Calculated properties

Q: What does r2SCAN+rVV10 give for MoO3/GaSe bilayer (remark: unreliable, as it has next to no gap)?
A: The interlayer distance d is 2.933 Å and the interface dipole barrier is 0.781 eV.

Task: estimate the r2SCAN+rVV10 result for a Sb(0001) coating on Sr2TiO4(001) (K2NiF4 type).
Answer: equilibrium interfacial distance d0 3.20 Å